gas-phase dissociative electron attachment e⁻ + PdCl2(cod) → PdCl2⁻ + cod, cod: 1,5-cyclooctadiene | r2SCAN-D4//ωB97X-D3(BJ) (remark: not checked against measurements) | 0 K thermochemical threshold energy -0.77 eV
gas-phase dissociative ionization e⁻ + MgCl(NEtMe) → MgCl + NEtMe⁺ (rearranged) + 2 e⁻ | PBE0-D3(BJ)//ωB97X-D3(BJ) (remark: not checked against measurements) | 0 K thermochemical threshold energy 8.00 eV
the gas-phase dissociative ionization e⁻ + MnCp(CO)2(PH3) → MnCp(CO)(PH3) + CO⁺ + 2 e⁻ | ωB97M-V//ωB97X-D3(BJ) (remark: not checked against measurements; the double hybrid and the other functionals disagree; a ground state's spin is unsure) | 0 K thermochemical threshold energy 15.91 eV
gas-phase ion-pair formation e⁻ + GaCl2(hmds) → GaCl2⁻ + hmds⁺ (rearranged) + e⁻, hmds: bis(trimethylsilyl)amido | r2SCAN-D4//ωB97X-D3(BJ) (remark: not checked against measurements) | 0 K thermochemical threshold energy 6.53 eV